Computed values

Within r²SCAN ΔSCF on HSE06 geometries, an O atom (bonded to 3 Al at 1.79 to 1.84 Å; 2.5 Å from the defect's centre; 5.2 Å into the amorphous Al2O3 from the interface) at an O vacancy (charge -2; 4.4 Å into the amorphous Al2O3 from the interface) in a stack of amorphous Al2O3 on amorphous SiO2 (remark: atoms' shifts narrowly missed their lab check; one small model of the interface; includes a wider rearrangement of the stack) is found to have a core-level O 1s binding-energy shift (relative to the same atom without the defect) of -1.11 eV. The complex formed by a zinc vacancy and a hafnium-for-indium substitution (VZn–HfIn) in ZnGaInO₄ (P2/m, monoclinic) (Ga and Zn ordered in rows, charge -1, on the In site with 6 O at 2.17 to 2.23 Å, atom: O with 2 Ga at 1.83 Å and 1 Zn at 2.13 Å, 2.1 Å from the defect) was studied in HSE06 ΔSCF on r²SCAN geometries (remark: such values missed their lab check), where its core-level O 1s binding-energy shift (relative to the same site in the perfect crystal) equals -1.19 eV and its core-level O 1s binding-energy shift (relative to the mean over O's sites in the perfect crystal) equals -0.92 eV. An O atom (bonded to 2 Al at 1.83 to 1.98 Å and 2 Hf at 2.12 to 2.25 Å; at the interface) in a stack of orthorhombic HfO₂(100)/amorphous Al₂O₃ stack was studied in HSE06 ΔSCF (remark: atoms' shifts narrowly missed their lab check; one small model of the interface), where its core-level O 1s binding-energy shift (relative to the mean line inside the orthorhombic HfO2) equals 0.89 eV. Within HSE06 ΔSCF on r²SCAN geometries, an O atom (neighbours Zn at 1.93 Å (which has 4 O), Zn at 2.02 Å (4 O), Zn at 2.05 Å (4 O), In at 2.26 Å (5 O); 3.93 Å from the defect) at an O vacancy holding one H (charge -1; as H on metal; the missing O was bonded to 3 In and 1 Ga; nearest metals Ga at 1.6 Å, In at 2.2 Å, In at 2.4 Å, In at 2.5 Å and Ga at 3.4 Å) in amorphous multicomponent oxide with In, Ga and Zn cations in a mole ratio of 2:1:2 (remark: not checked against measurements; a learned potential made the glass; the structure isn't a minimum in HSE06; it may ionize in a larger cell; metals trap two of the electrons, and in HSE06 such forms are almost never as stable as charge +1; without the cell's charged background, about 0.2 eV higher per unit of positive charge) is found to have a core-level O 1s binding-energy shift (relative to its element's mean in the defect-free film) of -0.83 eV. An O atom (bonded to Mo, and to Al of the surface; one of 2 alike) of intact adsorbed MoO2Cl2 on bare NiAl(110) (coverage 1.08 per nm²) was studied in PBEsol ΔSCF on r²SCAN+rVV10 geometries (remark: not checked against measurements), where its core-level O 1s binding-energy shift (relative to O bonded to Mo in gaseous MoO2Cl2, after adding the adsorbate-free surface's work function) equals -3.50 eV. Within HSE06 ΔSCF on r²SCAN geometries, the complex formed by a hydrogen interstitial and a hydrogen interstitial (Hᵢ–Hᵢ) in hafnon (HfSiO₄) (charge -2, atom: O with 1 Si at 1.73 Å and 2 Hf at 2.08 to 2.10 Å, 2.1 Å from the defect) (remark: such values missed their lab check) is found to have a core-level O 1s binding-energy shift (relative to the perfect crystal) of -1.72 eV. Within r²SCAN ΔSCF, an O atom (neighbours Ga at 1.87 Å (which has 4 O), Ga at 1.94 Å (5 O), In at 2.23 Å (7 O), In at 2.29 Å (6 O)) in non-crystalline In-Ga oxide of metal composition In:Ga = 1:1 (melt-quench model no. 4, without defects) (remark: not checked against measurements; a learned potential made the glass) is found to have a core-level O 1s binding-energy shift (relative to its element's mean in the defect-free film) of 1.01 eV. An O atom (in C5H2F6O2; bonded to C, and to Si of the surface; accepting an H bond from O) of reacted hexafluoroacetylacetone (enol) (inserted into a surface Si-Si bond) on (2×1)-reconstructed Si(100) surface with one Si–OH and one Si–H per dimer, all Si–OH on the same side of the row (adsorption density 0.85 nm⁻²) was studied in PBEsol ΔSCF on r²SCAN+rVV10 geometries (remark: not checked against measurements; other products may be lower), where its core-level O 1s binding-energy shift (relative to O bonded to C in gaseous Hhfac) equals -2.12 eV. Within r²SCAN ΔSCF, an O atom (neighbours Ga at 1.90 Å (which has 4 O), Ga at 2.04 Å (5 O), Zn at 2.05 Å (4 O); 2.38 Å from the defect) at an O vacancy (charge +2; the missing O was bonded to 2 In, 1 Ga and 1 Zn; nearest metals In at 2.1 Å, Ga at 2.2 Å, Zn at 2.5 Å, Zn at 3.6 Å and In at 3.6 Å) in amorphous multicomponent oxide with In, Ga and Zn cations in a mole ratio of 1:3:2 (remark: not checked against measurements; a learned potential made the glass; without the cell's charged background, about 0.2 eV higher per unit of positive charge) is found to have a core-level O 1s binding-energy shift (relative to its element's mean in the defect-free film) of 0.14 eV. Within r²SCAN ΔSCF, the complex formed by an oxygen vacancy and a silicon-for-hafnium substitution (VO–SiHf) in monoclinic HfO₂ (P2₁/c, monoclinic) (charge +2, on the O site with 3 Hf at 2.04 to 2.14 Å and the O site with 4 Hf at 2.14 to 2.25 Å, atom: O with 1 Si at 1.70 Å and 2 Hf at 2.14 to 2.66 Å, part of the defect) (remark: such values missed their lab check) is found to have a core-level O 1s binding-energy shift (relative to the mean over O's sites in the perfect crystal) of 1.23 eV, an initial-state part of the O 1s shift (relative to the mean over O's sites in the perfect crystal) of 1.09 eV and a final-state (screening) part of the O 1s shift (relative to the mean over O's sites in the perfect crystal) of 0.14 eV. Within HSE06 ΔSCF on r²SCAN geometries, an O atom (neighbours Zn at 1.94 Å (which has 4 O), In at 2.09 Å (5 O), In at 2.10 Å (5 O)) in amorphous multicomponent oxide with In, Ga and Zn cations in a mole ratio of 3:2:1 (melt-quench model no. 2, without defects) (remark: not checked against measurements; a learned potential made the glass) is found to have a core-level O 1s binding-energy shift (relative to its element's mean in the defect-free film) of -0.37 eV. Within HSE06 ΔSCF on r²SCAN+rVV10 geometries, an O atom (in C12H29HfO4; bonded to C and Hf; one of 3 alike) of reacted Hf(OiPr)4 (turned into C12H29HfO4 (with H from the slab, on O)) on SiO₂(101) (α-cristobalite, single SiOH: 4.9 nm⁻²) (adsorption density 0.61 nm⁻²) (remark: not checked against measurements; other products may be lower) is found to have a core-level O 1s binding-energy shift (relative to O bonded to C and Hf in gaseous Hf(OiPr)4) of -0.37 eV. Within PBEsol ΔSCF on HSE06 geometries, the mean line of the regular O atoms inside the amorphous SiO2 in a stack of amorphous InGaZnO₄ with an amorphous SiO₂ overlayer (model #2) (remark: one small model of the interface; includes this model's interface dipole) is found to have a core-level O 1s binding-energy shift (relative to the mean line inside the amorphous InGaZnO4) of 1.73 eV. The complex formed by a hydrogen interstitial and a fluorine interstitial (Hᵢ–Fᵢ) in bixbyite In₂O₃ (charge 0, atom: O with 1 H at 0.98 Å, 3 In at 2.13 to 2.25 Å, 1 F at 2.51 Å and 2 O at 2.64 to 2.65 Å, 1.0 Å from the defect) was studied in HSE06 ΔSCF on r²SCAN geometries (remark: such values missed their lab check), where its core-level O 1s binding-energy shift (relative to the perfect crystal) equals 1.53 eV. An O atom (of a hydroxyl; neighbours Ga at 1.90 Å (which has 4 O), Zn at 2.00 Å (4 O); H at 0.974 Å; 0.97 Å from the defect) at interstitial H (charge -1; as a hydroxyl; nearest metals Ga at 2.4 Å, Zn at 2.7 Å, Ga at 2.8 Å, Zn at 2.8 Å and Zn at 3.0 Å) in amorphous In-Ga-Zn oxide (In:Ga:Zn = 3:1:1) was studied in HSE06 ΔSCF on r²SCAN geometries (remark: a learned potential made the glass; it may ionize in a larger cell; metals trap two of the electrons, and in HSE06 such forms are almost never as stable as charge +1; includes a lasting rearrangement of the glass; without the cell's charged background, about 0.2 eV higher per unit of positive charge), where its core-level O 1s binding-energy shift (relative to its element's mean in the defect-free film) equals 1.46 eV. Within PBEsol ΔSCF on r²SCAN+rVV10 geometries, an O atom (bonded to C, and to Ti of the surface; O-C 1.17 Å, O-surface Ti 2.46 Å; one of 3 alike) of intact adsorbed Mo(CO)6 on bare TiN(100) (coverage 0.86 per nm²) (remark: not checked against measurements) is found to have a core-level O 1s binding-energy shift (relative to O bonded to C in gaseous hexacarbonylmolybdenum, after adding the adsorbate-free surface's work function) of -3.54 eV. An O atom (neighbours Zn at 1.94 Å (which has 4 O), Zn at 2.05 Å (5 O), In at 2.09 Å (5 O), In at 2.24 Å (5 O); 2.53 Å from the defect) at interstitial H (charge -1; as H on metal; nearest metals Zn at 1.6 Å, Zn at 1.8 Å, In at 2.2 Å, Zn at 2.6 Å and Zn at 3.4 Å) in amorphous In-Zn oxide (In:Zn = 1:3) was studied in LAK ΔSCF on r²SCAN geometries (remark: not checked against measurements; a learned potential made the glass; usually not the lowest form at this charge; includes a lasting rearrangement of the glass; without the cell's charged background, about 0.2 eV higher per unit of positive charge), where its core-level O 1s binding-energy shift (relative to its element's mean in the defect-free film) equals 0.09 eV. An O atom (neighbours Zn at 1.93 Å (which has 4 O), Zn at 1.96 Å (5 O), In at 2.01 Å (5 O), Zn at 2.07 Å (5 O)) in non-crystalline In-Zn oxide of metal composition In:Zn = 2:1 (melt-quench model no. 2, without defects) was studied in HSE06 ΔSCF on r²SCAN geometries (remark: not checked against measurements; a learned potential made the glass), where its core-level O 1s binding-energy shift (relative to its element's mean in the defect-free film) equals -0.11 eV. An O atom (neighbours Ga at 1.83 Å (which has 4 O), Zn at 1.93 Å (4 O), Zn at 2.02 Å (4 O), Zn at 2.19 Å (5 O)) in amorphous multicomponent oxide with In, Ga and Zn cations in a mole ratio of 2:3:1 (melt-quench model no. 2, without defects) was studied in r²SCAN ΔSCF (remark: not checked against measurements; a learned potential made the glass), where its core-level O 1s binding-energy shift (relative to its element's mean in the defect-free film) equals 0.65 eV. Within LAK ΔSCF on r²SCAN geometries, an O atom (neighbours Ga at 1.84 Å (which has 4 O), Zn at 2.19 Å (4 O), In at 2.26 Å (5 O), In at 2.35 Å (5 O); 2.91 Å from the defect) at an O vacancy (charge 0; the missing O was bonded to 2 In, 1 Ga and 1 Zn; nearest metals Ga at 1.7 Å, In at 2.0 Å, In at 2.2 Å, Zn at 2.2 Å and Zn at 3.1 Å) in amorphous multicomponent oxide with In, Ga and Zn cations in a mole ratio of 2:1:1 (remark: not checked against measurements; a learned potential made the glass; it may ionize in a larger cell) is found to have a core-level O 1s binding-energy shift (relative to its element's mean in the defect-free film) of 0.19 eV. Within HSE06 ΔSCF on r²SCAN geometries, an O atom (neighbours Zn at 1.91 Å (which has 4 O), Zn at 1.98 Å (4 O), Zn at 1.99 Å (4 O); 3.39 Å from the defect) at an O vacancy holding one H (charge -1; as H on metal; the missing O was bonded to 1 In and 2 Zn; nearest metals Zn at 1.9 Å, Zn at 1.9 Å, In at 2.5 Å, Zn at 3.0 Å and Ga at 3.1 Å) in amorphous multicomponent oxide with In, Ga and Zn cations in a mole ratio of 1:1:4 (remark: not checked against measurements; a learned potential made the glass; metals trap two of the electrons, and in HSE06 such forms are almost never as stable as charge +1; includes a lasting rearrangement of the glass; without the cell's charged background, about 0.2 eV higher per unit of positive charge) is found to have a core-level O 1s binding-energy shift (relative to its element's mean in the defect-free film) of -0.86 eV. Within PBEsol ΔSCF on HSE06 geometries, an O atom (bonded to 2 Al at 1.70 to 1.73 Å with an angle of 151°; 1.2 Å into the amorphous Al2O3 from the SiO2/Al2O3 interface nearest the channel's upper face) in a stack of Si(001)/SiO₂/Al₂O₃ stack (remark: atoms' shifts narrowly missed their lab check; one small model of the interface; a final state kept from drawing electrons into an empty level; includes this model's interface dipole) is found to have a core-level O 1s binding-energy shift (relative to the mean line inside the amorphous SiO2 on the channel's upper face) of -0.86 eV, an initial-state part of the O 1s shift (relative to the mean line inside the amorphous SiO2 on the channel's upper face) of -0.43 eV and a final-state (screening) part of the O 1s shift (relative to the mean line inside the amorphous SiO2 on the channel's upper face) of -0.43 eV. Within PBEsol ΔSCF on r²SCAN geometries, a phosphorus-for-oxygen substitution (PO) in ZnO (charge -1, atom: O with 4 Zn at 1.95 to 2.00 Å, 3.4 Å from the defect) (remark: such values missed their lab check) is found to have a core-level O 1s binding-energy shift (relative to the perfect crystal) of -0.54 eV. An O atom (bonded to 1 H at 0.97 Å, 2 Hf at 2.17 to 2.27 Å and 1 Zn at 2.22 Å; bonded to the added H; 1.2 Å into the amorphous HfO2 from the interface) at an O vacancy with added H (charge +1; 0.4 Å into the amorphous HfO2 from the interface) in a stack of HfO₂ on In₃GaZn₂O₈ (both amorphous) was studied in PBEsol ΔSCF on HSE06 geometries (remark: atoms' shifts narrowly missed their lab check; one small model of the interface; atoms move off their sites; the passivant doesn't stay bonded at the defect), where its core-level O 1s binding-energy shift (relative to the same atom without the defect) equals 1.99 eV, its initial-state part of the O 1s shift (relative to the same atom without the defect) equals 1.33 eV and its final-state (screening) part of the O 1s shift (relative to the same atom without the defect) equals 0.66 eV. Within r²SCAN ΔSCF, an O atom (neighbours Ga at 1.91 Å (which has 5 O), In at 2.09 Å (5 O), In at 2.35 Å (6 O), In at 2.40 Å (6 O); 2.88 Å from the defect) at an O vacancy (charge +2; the missing O was bonded to 2 In and 1 Ga; nearest metals In at 2.1 Å, Ga at 2.4 Å, In at 2.8 Å, In at 3.1 Å and In at 3.5 Å) in amorphous In-Ga oxide (In:Ga = 3:1) (remark: not checked against measurements; a learned potential made the glass; includes a lasting rearrangement of the glass; without the cell's charged background, about 0.2 eV higher per unit of positive charge) is found to have a core-level O 1s binding-energy shift (relative to its element's mean in the defect-free film) of 0.11 eV. Within r²SCAN ΔSCF, a hydroxyl's O at an O vacancy holding two H (charge +2) in amorphous In-Ga-Zn oxide (In:Ga:Zn = 1:2:1) (remark: a learned potential made the glass; without the cell's charged background, about 0.2 eV higher per unit of positive charge; some sites include a lasting rearrangement of the glass) is found to have a core-level O 1s binding-energy shift (relative to its element's mean in the defect-free film, mean over 4 sites) of 1.39 eV, a core-level O 1s binding-energy shift (relative to its element's mean in the defect-free film, lowest of 4 sites) of 0.86 eV and a core-level O 1s binding-energy shift (relative to its element's mean in the defect-free film, highest of 4 sites) of 2.08 eV. The complex formed by a phosphorus-for-silicon substitution and an oxygen-for-carbon substitution (PSi–OC) in 4H-SiC (P6₃mc, hexagonal) (4H polytype, charge +1, on the Si site with 4 C at 1.88 to 1.89 Å and the C site with 4 Si at 1.88 to 1.90 Å, atom: O with 3 Si at 1.78 to 1.82 Å, part of the defect) was studied in PBEsol ΔSCF on r²SCAN geometries (remark: such values missed their lab check), where its core-level O 1s binding-energy shift (relative to O on C's site at charge +2) equals -1.16 eV. Within PBEsol ΔSCF on r²SCAN geometries, an O atom (bonded to 1 Ti at 1.73 Å and 1 Hf at 2.22 Å with an angle of 134°; 2.1 Å into the amorphous HfO2 from the electrode's outer plane) in a stack of amorphous HfO2 between TiN(001) electrodes with 5.2 more O per nm² (remark: atoms' shifts narrowly missed their lab check; one small model of the interface; the stack has a lower, rebuilt form; the shift's zero is unsure by a few tenths of an eV) is found to have a core-level O 1s binding-energy shift (relative to the mean line 3 to 5.5 Å from the metal in the amorphous HfO2) of -0.62 eV, an initial-state part of the O 1s shift (relative to the mean line 3 to 5.5 Å from the metal in the amorphous HfO2) of 0.20 eV and a final-state (screening) part of the O 1s shift (relative to the mean line 3 to 5.5 Å from the metal in the amorphous HfO2) of -0.82 eV. An O atom (bonded to 1 B at 1.37 Å and 1 Si at 1.68 Å with an angle of 150°; bonded to the added B; 0.7 Å into the amorphous Si4O5N2 from the interface) at a Si dangling bond (backed by two N and one O) with B in place of the Si (charge 0; 1.6 Å into the amorphous Si4O5N2 from the interface) in a stack of Si₄O₅N₂-on-silicon system with (001) substrate orientation was studied in PBEsol ΔSCF on HSE06 geometries (remark: atoms' shifts narrowly missed their lab check; one small model of the interface), where its core-level O 1s binding-energy shift (relative to the same atom without the defect) equals 0.32 eV, its initial-state part of the O 1s shift (relative to the same atom without the defect) equals 0.37 eV and its final-state (screening) part of the O 1s shift (relative to the same atom without the defect) equals -0.05 eV. An O atom (bonded to 2 Ge at 1.75 Å with an angle of 132°; 3.6 Å from the defect's centre; 1.0 Å into the Ge from the interface) at a Ge dangling bond (backed by two O and one Ge) (charge -1; 1.5 Å into the amorphous GeO2 from the interface) in a stack of Ge(001)–GeO₂ interface model 2 was studied in r²SCAN ΔSCF on HSE06 geometries (remark: atoms' shifts narrowly missed their lab check; one small model of the interface), where its core-level O 1s binding-energy shift (relative to the same atom without the defect) equals -0.33 eV. Within HSE06 ΔSCF on r²SCAN geometries, an O atom (neighbours Zn at 1.93 Å (which has 4 O), Zn at 2.06 Å (4 O), Zn at 2.07 Å (4 O), In at 2.18 Å (5 O); 2.58 Å from the defect) at an O vacancy (charge +2; the missing O was bonded to 2 In and 2 Zn; nearest metals In at 2.2 Å, Zn at 2.3 Å, Zn at 2.4 Å, In at 2.5 Å and In at 3.4 Å) in amorphous In-Ga-Zn oxide (In:Ga:Zn = 4:2:3) (remark: not checked against measurements; a learned potential made the glass; without the cell's charged background, about 0.2 eV higher per unit of positive charge) is found to have a core-level O 1s binding-energy shift (relative to its element's mean in the defect-free film) of 0.11 eV. The complex formed by an oxygen vacancy and a gallium-for-germanium substitution (VO–GaGe) in tetragonal GeO₂ (charge +1, atom: O with 2 Ge at 1.79 to 1.99 Å and 1 Ga at 1.88 Å, 1.9 Å from the defect) was studied in r²SCAN ΔSCF (remark: such values missed their lab check), where its core-level O 1s binding-energy shift (relative to the perfect crystal) equals 0.53 eV, its initial-state part of the O 1s shift (relative to the perfect crystal) equals 0.58 eV and its final-state (screening) part of the O 1s shift (relative to the perfect crystal) equals -0.05 eV.